First-principles data

Crystal	Case	Functional	Result
isolated neutral Ag–Bi diatomic system	lowest-energy electronic solution found	scalar-relativistic r2SCAN	HOMO energy at 0.4 Å -3.51 eV; HOMO energy at 0.45 Å -4.71 eV; HOMO energy at 0.5 Å -5.20 eV; HOMO energy at 0.6 Å -2.61 eV; HOMO energy at 0.7 Å -3.95 eV; HOMO energy at 0.8 Å -5.27 eV
pair of neutral Sn atoms in vacuum	lowest-energy electronic solution found	scalar-relativistic r2SCAN	HOMO energy at 1.4 Å -6.37 eV; HOMO energy at 1.5 Å -6.16 eV; HOMO energy at 1.6 Å -5.97 eV; HOMO energy at 1.8 Å -5.64 eV; HOMO energy at 2 Å -5.35 eV; HOMO energy at 2.2 Å -5.01 eV
an isolated pair of neutral Zn and Nb atoms	lowest electronic state found	scalar-relativistic r2SCAN	HOMO energy at 0.3 Å -4.19 eV; HOMO energy at 0.35 Å -3.66 eV; HOMO energy at 0.4 Å -3.59 eV; HOMO energy at 0.45 Å -3.28 eV; HOMO energy at 0.5 Å -3.61 eV; HOMO energy at 0.6 Å -3.96 eV
isolated neutral Ar–Te diatomic system	lowest-energy electronic solution found	scalar-relativistic r2SCAN	HOMO energy at 0.6 Å -3.79 eV; HOMO energy at 0.7 Å -3.85 eV; HOMO energy at 0.8 Å -3.28 eV; HOMO energy at 0.9 Å -3.62 eV; HOMO energy at 1 Å -4.36 eV; HOMO energy at 1.1 Å -4.36 eV